According to the RPA on a reaction (on r²SCAN's orbitals, with some energies from r²SCAN+rVV10), LiAlC (R-3m) (reaction: uptake_O2) (remark: from its rivals) has a RPA energy release (−ΔE) for the O2 uptake reaction of 11.33 eV per molecule.